Calculated properties

Q: What does r2SCAN give for NbPd₂ in Immm (+1% uniaxial strain parallel to [100])?
A: The longest center-to-vertex distance in the Pd coordination polyhedron is 2.860 Å and the avg. transverse strain εT is -0.322 %.